Simulation summary

zinc blende Ga0.75Sc0.25N with La on 8.33% of the cation sites, stress-free, one quasi-random Ga32Sc12La4N48 cell; r²SCAN (remark: not checked against measurements); lattice parameter a 4.679 angstrom